Compound; Space group; Method; Density of states within about 0.4 eV of the Fermi level [states/eV per atom]
ordered Zr0.5Ti0.5Se2; P2/m; optB88-vdW; 0.265
PbZrMg2; P4/mmm; LAK; 0.423